Computed values

According to r2SCAN, Pb substituting for Li (site 1 of 3) in Li2PtO3 (C2/m) (1 in 12) has a unit cell dimension a of 5.338 Å, a unit-cell parameter b of 9.174 Å, a cell length c of 5.281 Å, an average of the 6 shortest interatomic distances from the doping site of 2.367 Å and a change in cell volume per atom of 8.402 %.
According to r2SCAN, the point defect Pt(Cu) (site 1 of 2) in tetragonal ZnCu6Ni (P4/mmm, no. 123) (on 1 of 24 sublattice sites) has a unit cell dimension a of 5.103 Å, a cell length c of 3.579 Å, an average of the 12 shortest interatomic distances from the doping site of 2.584 Å and a change in cell volume per atom of 1.280 %.
At the PBEsol level, monoclinic AlIn2Sb3 (Cm, no. 8) shows a unit cell dimension a of 6.420 Å, a unit-cell parameter b of 5.746 Å, a cell length c of 8.490 Å, a mass per unit volume of 6.772 g cm⁻³, an average distance from each atom to its closest neighbor of 2.888 Å and a β (conventional cell) of 103.1 degrees.
According to r2SCAN, the point defect Ca(Ni) in cubic dinickel orthosilicate (Fd-3m, no. 227) (on 1 of 16 sublattice sites) has a unit cell dimension a of 8.084 Å, an average of the 6 shortest interatomic distances from the doping site of 2.219 Å and a change in cell volume per atom of 1.585 %.